Computed values

Task: estimate the PET-OMat-S (machine-learned potential) result for Fe4GeSi3 [R3, rhombohedral].
Answer: enthalpy of formation -0.38 eV atom⁻¹

Task: estimate the MACE-MPA-0 (machine-learned potential) result for MnSbS3 [C2/m, monoclinic] (remark: doubtful: it includes the strain energy of another functional's geometry).
Answer: enthalpy of formation -0.30 eV atom⁻¹

Task: estimate the rVV10 result for InB3P4 [Amm2].
Answer: enthalpy of formation 0.42 eV atom⁻¹

Task: estimate the DFT (PBEsol) result for InAlS3 [R-3, rhombohedral].
Answer: enthalpy of formation -0.83 eV atom⁻¹

Task: estimate the MACE-MPA-0 (machine-learned potential) result for TaW2B6 [P6/mmm, hexagonal].
Answer: enthalpy of formation -0.27 eV atom⁻¹

Q: What does DFT-LDA give for Sn8C7Ge [P3m1] (remark: doubtful: it includes the strain energy of another functional's geometry)?
A: The enthalpy of formation is 0.79 eV atom⁻¹.

Task: estimate the optB88-vdW result for Pb3Ge7 [Cm, monoclinic].
Answer: enthalpy of formation 0.15 eV atom⁻¹

Task: estimate the DFT (PBE) result for In2GaSb3 [P3m1, trigonal].
Answer: enthalpy of formation -0.12 eV atom⁻¹